1. Ba2CuFeO3S in P4/nmm, #129, -2.4% equibiaxial strain in (100): LDA density of states within about 0.4 eV of the Fermi level 0.383 states/eV per atom, spin polarisation near the Fermi level -61.00 %, largest spin moment on one atom 3.455 μB